Crystal  Symmetry  Functional  Result
tetragonal BaPd<sub>2</sub>Al<sub>2</sub>  I4/mmm  DFT (r2SCAN)  volume-specific absorption cross-section σ<sub>abs</sub>/V of a small sphere in H₂O (400–700 nm) 35 μm²/μm³; volume-specific absorption cross-section σ<sub>abs</sub>/V of a small sphere in H₂O (700–1350 nm) 3.4 μm²/μm³
rhombohedral Cs<sub>4</sub>IrH<sub>6</sub>  R-3c  r²SCAN+rVV10  mean Bader charge on cesium atoms 0.63 e; mean Bader charge on iridium atoms 0.10 e; mean Bader charge on hydrogen atoms -0.44 e
La2Pt4AuAs3  P-4m2  DFT (r2SCAN)  calculated band gap including spin-orbit coupling 0.00 eV
cubic Ca<sub>14</sub>Zn<sub>4</sub>Al<sub>12</sub>O<sub>35</sub>  F23  DFT (r2SCAN)  elastic tensor component C<sub>11</sub> 186 GPa; elastic tensor component C<sub>12</sub> 86.7 GPa; elastic tensor component C<sub>44</sub> 56.6 GPa
monoclinic Ca<sub>8</sub>Ir<sub>2</sub>Ga  C2/m  DFT (r2SCAN)  N(E<sub>F</sub>) 0.82 per eV per atom
hexagonal Y<sub>4</sub>P<sub>3</sub>Te  P6<sub>3</sub>/mmc  DFT (r2SCAN)  volume-specific absorption cross-section σ<sub>abs</sub>/V of a small sphere in H₂O (400–700 nm) 9.3 μm²/μm³; volume-specific absorption cross-section σ<sub>abs</sub>/V of a small sphere in H₂O (700–1350 nm) 11 μm²/μm³
Cs2Pt3O8  C2/m  DFT (r2SCAN)  5d-projected local density of states at the Fermi level per eV per platinum atom 0.14; 2p-projected local density of states at the Fermi level per eV per oxygen atom 0.10
C11H12NO5P  P21  hybrid DFT (HSE06)  calculated smallest direct gap 4.60 eV; calculated band gap including spin-orbit coupling 4.50 eV
cubic ThCoSb  F-43m  DFT (r2SCAN)  VB1–VB2 splitting 0.00 eV
monoclinic Ba<sub>2</sub>ZnGa<sub>2</sub>  C2/m  DFT (r2SCAN)  mean Bader charge on barium atoms 1.09 e; mean Bader charge on zinc atoms -0.41 e; mean Bader charge on gallium atoms -0.89 e
monoclinic Ru<sub>2</sub>SbAs<sub>3</sub>  Pm  DFT (r2SCAN)  m<sub>h</sub>* at 7° from [10−1] 0.28 m_0; m*<sub>h</sub>,b 0.54 m_0; effective mass of holes in the [101] direction 0.60 m_0
Sc4SeS5  C2/m  hybrid DFT (HSE06)  calculated band gap 0.99 eV
monoclinic Rb<sub>4</sub>BaGe<sub>3</sub>O<sub>9</sub>  C2  DFT (r2SCAN)  mean Bader charge on rubidium atoms 0.86 e; mean Bader charge on barium atoms 1.62 e; mean Bader charge on germanium atoms 2.40 e; mean Bader charge on oxygen atoms -1.36 e
trigonal BaNpTiO<sub>6</sub>  P-31c  DFT (r2SCAN)  formation energy from the elements -3.25 eV per atom
tetragonal CmTeF  P4/nmm  DFT (r2SCAN)  VB1–VB2 splitting in the spin channel of the VBM 0.01 eV
triclinic C<sub>16</sub>H<sub>15</sub>F<sub>3</sub>N<sub>2</sub>S  P-1  r²SCAN+rVV10  per-atom electron population of the occupied C(2p) states 2.7; DOS-weighted average of E − E<sub>VBM</sub> over occupied C 2p states -4.99 eV; per-atom electron population of the occupied H(1s) states 0.7; DOS-weighted average of E − E<sub>VBM</sub> over occupied H 1s states -5.85 eV; per-atom electron population of the occupied N(2p) states 3.7; DOS-weighted average of E − E<sub>VBM</sub> over occupied N 2p states -5.89 eV